At the HSE06 level, FePtNi in C2 shows a net magnetization of 1.5 Bohr magnetons per atom. According to PBEsol, an isolated sheet of Hf2TiS2Se4 has an ionization potential (IP) of 5.4 eV. At the RPA@r2SCAN level, Li4Rh2AlGa in P-4m2 shows an alloy formation enthalpy from the F-43m parent compounds Li2RhGa and Li2RhAl of -2.618 meV/atom. According to r2SCAN+rVV10, mercury-site zinc in rhombohedral HgCrF6 in No. 148 (1 out of 4) has a total magnetic moment per cell of 8 μ_B and a largest local spin magnetic moment μ_spin of 1.721 μ_B. According to PBEsol, a neutral tellurium vacancy defect in cubic Sr4SbTe3 in No. 221 (simulation box of 32 atoms) has a density of states within about 0.4 eV of the Fermi energy of 0.423 states/eV per atom. According to HISS, tetragonal Mg4HfAg5 (110) in No. 123 (film 9.0 angstroms in thickness) has an electron work function of 4.0 eV. According to PBEsol, Au substituting for Cu in Mg2NiCu in Fm-3m (1 in 8) has a substitution energy of -1.0 eV. At the LDA level, the (10-10) surface of Sc2SiSe in R-3m (10.9 Å film) shows an electron work function of 3.9 eV. According to HSE06, monoclinic Sn2Te5 (100) in No. 12 (film 17.5 angstroms in thickness) has an E_vac − E_CBM of 3.7 eV. At the PBEsol level, tetragonal Ag2In2Sn (101) in No. 127 (film 9.1 angstroms in thickness) (remark: doubtful) shows a density of states within about 0.2 eV of the Fermi energy of 0.424 states/eV per atom. At the PBEsol level, trigonal CaAu2AgAl2 in No. 164 shows a lowest optical-branch frequency at the BZ center (negative for an imaginary mode) of 68.14 cm-1. According to r2SCAN+D3(BJ), Hf substituting for Bi in tetradymite-type Bi2Te2Se in R-3m (1 in 14) has a calculated widest DOS gap near the Fermi level E_F of 0.821 eV and a calculated energy separation between the highest filled and lowest empty states of 0.000 eV. As measured, undoped Bi2Te2Se (R-3m) has a band gap of 0.3 eV. At the v2-sregTM level, titanium-site gold (15-fold site) in hexagonal Ti5Si3 (pentatitanium trisilicide) in No. 193 (1 out of 20) shows a density of states within about 0.4 eV of the Fermi energy of 0.698 states/eV per atom. According to r2SCAN+rVV10, a neutral aluminum vacancy defect in tetragonal ScGa3Al2N6 in No. 115 (simulation box of 48 atoms) has a total magnetic moment per cell of 1 μ_B and a largest local spin magnetic moment μ_spin of 0.402 μ_B. According to r2SCAN, orthorhombic V3Mo (001) in No. 63 (film 8.6 angstroms in thickness) has an electron work function of 4.8 eV. According to r2SCAN+rVV10, Sn substituting for Ga in GaAl2BN4 in I-4 (1 in 5) (remark: doubtful: the moment doesn't fit the electron count, so bands are partly filled on this k-mesh) has a calculated widest DOS gap near the Fermi level E_F of 3.495 eV and a calculated energy separation between the highest filled and lowest empty states of 0.000 eV. According to r2SCAN+D4, hexagonal ordered Na0.5Li0.5O in No. 194 has an E_f of -1.4 eV atom⁻¹. According to LDA, trigonal YGa3Al2 (10-10) in No. 164 (film 3.9 angstroms in thickness) (remark: doubtful) has a density of states within about 0.2 eV of the Fermi energy of 0.405 states/eV per atom. According to r2SCAN, rhombohedral Y5Sc3As2P6 in No. 166 has an isotropic shear modulus μ (Hill approximation) of 62.79 GPa, an aggregate Young's modulus Y (VRH) of 153.0 GPa, an elastic stiffness constant C11 of 170.3 GPa, an elastic stiffness constant C12 of 45.33 GPa, an elastic stiffness constant C13 of 56.41 GPa and an elastic stiffness constant C33 of 158.7 GPa. According to HSE06, a neutral arsenic interstitial in orthorhombic CsMg2Zn2As3 in No. 47 (simulation box of 32 atoms) has a calculated energy separation between the highest filled and lowest empty states of 0.000 eV. At the r2SCAN level, orthorhombic Sc4TaPN4 in No. 71 shows an average bond length from P to its 6 closest atoms of 2.443 Å. At the HSE06 level, Pt substituting for Ag (site 2 of 2) in LaAg4In8 in C2/m (25% Pt) shows a density of states within about 0.4 eV of the Fermi energy of 0.288 states/eV per atom. At the HSEsol+SOC level, the (100) face of orthorhombic RuN2 (ruthenium dinitride) in No. 58 (film 8.1 angstroms in thickness) shows a calculated band gap of 0.0 eV. According to LDA, orthorhombic Cr6Rh5Pt (001) in No. 71 (film 11.2 angstroms in thickness) (remark: doubtful) has an electron work function of 4.8 eV.